| formula | space group | case | functional | remark | result | experiment |
|---|---|---|---|---|---|---|
| cubic LaIn3 | Pm-3m | Sb_In defect, 8.33% Sb | DFT (PBE) | - | near-Fermi-level density of states (DOS, window half-width ≈ 0.4 eV) 0.521 states/eV per atom | - |
| NiSi2 | Fm-3m | (111) surface, 15.7 Å film | PET-OMAD-S (machine-learned potential) | - | surface energy 1.1 J/m² | - |
| monoclinic Al4SnGeSi2O14 | Cm | - | PBE+D3(BJ) | doubtful | mh* (harmonic average over directions) 2.587 m_0 | - |
| delafossite CuInO2 | R-3m | - | HSE06+D3(BJ) | - | computed Eg (direct) 2.408 eV | - |
| hexagonal LaCl3 | - | - | DFT (PBEsol) | - | mean atomic volume 26 Å3/atom | - |
| tetragonal Ge2CO2 | I-4m2 | 2D form, 1 layer | PBE+D3(BJ) | - | electron affinity χ 5.8 eV | - |
| rhombohedral BiSbSe2Te | R3m | 2D form, 2 layers | TPSS | - | E_vac − E_VBM 5.4 eV | - |
| Ga3AsSb2 | P3m1 | (11-20) surface, 4.3 Å film | r²SCAN+D4 | - | E_vac − E_VBM 5.2 eV | - |
| trigonal Sn7Si5 | P3m1 | - | DFT (PBE) | - | near-Fermi-level density of states (DOS, window half-width ≈ 0.4 eV) 0.190 states/eV per atom | - |
| triclinic Bi3SbTe6 | P1 | Sb_Te^0 defect (site 3 of 6), 30-atom cell, from the pure elements | DFT (LDA) | doubtful: it includes the strain energy of another functional's geometry | defect formation energy 0.8 eV | - |
| hexagonal GeSb4Te7 | - | Br_Te defect (site 3 of 4), 1 in 21 | PET-MAD-S 1.6 (machine-learned potential) | doubtful: it includes the strain energy of another functional's geometry | substitution energy -0.5 eV | - |
| monoclinic AuTeI(001) surface | P21/c | 14.3 Å film | DFT (r2SCAN) | - | E_vac − E_VBM 6.1 eV | - |
| rocksalt SnTe(001) surface | - | 12.6 Å film | DFT (LDA) | - | computed Eg (direct) 0.391 eV | bulk SnTe (NaCl type, Fm-3m): band gap 0.18 eV (at L) |
| triclinic Ga2Al5As7 | P1 | v_As^0 defect (site 2 of 4), 28-atom cell, from the pure elements | DFT (r2SCAN) | doubtful: it includes the strain energy of another functional's geometry | defect formation energy 4.5 eV | - |
| orthorhombic PtGe2(010) surface | Pnnm | 9.3 Å film | DFT (PBEsol) | - | surface energy 1.3 J/m² | - |
| rhombohedral Ge2STe(11-20) surface | R3m | 6.0 Å film | DFT (PBE) | - | electron affinity χ 4.2 eV | - |